Calculated properties

When B on Si's site at the C core of the basal 90° Shockley partial in SiC in P63mc (4H polytype, Burgers vector 1/3⟨1-100⟩, line along ⟨11-20⟩, glide plane (0001), core structure: glide set, with the double-period reconstruction, one defect per 12.3 Å of line) is calculated with r²SCAN (remark: not checked against measurements), the core-site defect level (+1/0) above bulk E_v is 0.56 eV, the core-site defect level (0/-1) above bulk E_v is 0.93 eV and the bulk defect level (0/-1) above E_v is 0.12 eV.
When the reaction C4H7O2* + H* → nPrCOOH at a full inhibitor layer of butanoic acid (bound by nPrCOOH + OH* → C4H7O2* + H2O; 3.4 per nm²) on amorphous SiO2 with 4.1×10¹⁴ OH/cm² (supercell area of 1.45 nm²) is calculated with optB88-vdW//r²SCAN+rVV10 (remark: r2SCAN+rVV10 missed its lab check on layers' densities and losses; one patch of a glass that a learned potential made; the slab has a lower form), the energy change of reaction, with the gaseous product released from the surface is 1.68 eV.
We ran RPBE//r²SCAN+rVV10 on the reaction MoCp2H2 → C10H11Mo* + H* (by C-H scission, with further changes of bonds; MoCp2H2 = bis(cyclopentadienyl)dihydridomolybdenum) on clean (001) surface of C54-TiSi2 (supercell area of 1.57 nm²) (remark: not checked against measurements; other bonds change too; the slab has a lower form) and found that its E(adsorbed products) − E(separated reactants) is -0.25 eV.
When Mg replacing Hf complexed with Cu at an interstitial site (Mg_Hf–Cu_i) in baddeleyite-type HfO2 (ground-state structure at each charge state q) is calculated with DD-r²SCAN (remark: not checked against measurements), the (-/0) CTL above the VBM is 3.81 eV, the shift per unit pressure of the (0/-1) defect level measured from the valence band edge, E_T − E_V is 8 meV/GPa and the shift per unit pressure of the (0/-1) trap depth measured from the conduction band edge, E_C − E_T is 0 meV/GPa.
We ran r²SCAN-D4//ωB97X-D3(BJ) on the gas-phase ion-pair formation e⁻ + B(CH2Ph)Cl2 → BCl2⁻ + CH2Ph⁺ + e⁻ (remark: not checked against measurements) and found that its thermochemical threshold at 0 K is 9.81 eV.
We ran LAK on r²SCAN geometries on an O atom (bonded to 2 In and 1 Ga at 1.82 to 2.16 Å) in amorphous multicomponent oxide with In, Ga and Zn cations in a mole ratio of 3:1:2 (defect-free quenched configuration #1) (remark: such values missed their lab check; a learned potential made the glass) and found that its ¹⁷O NMR quadrupolar coupling parameter C_Q is 4.00 MHz.
We ran r²SCAN + SOC + Boltzmann transport with a constant mean free path on WAl5 in P6_322, no. 182 (r2SCAN-relaxed structure) (remark: not checked against measurements) and found that its orbital contribution to the transverse MR ratio (3-axis avg., B·λ = 100 T·nm) is 1.4 %, its orbital contribution to the transverse MR ratio (3-axis avg., B·λ = 1000 T·nm) is 38 %, its longitudinal orbital MR ratio [ρ(B) − ρ(0)]/ρ(0) at Bℓ = 100 T nm, three-axis mean is 0.17 % and its longitudinal orbital MR ratio [ρ(B) − ρ(0)]/ρ(0) at Bℓ = 1000 T nm, three-axis mean is 4.8 %.
We ran PBE0-D3(BJ) on the gas-phase reaction AlH2(CH3O) → AlH(CH3O) + H (remark: not checked against measurements) and found that its reaction enthalpy at 298 K is 332.5 kJ mol⁻¹ and its reaction entropy ΔS at T = 298 K and p = 1 bar is 117 J/(mol K).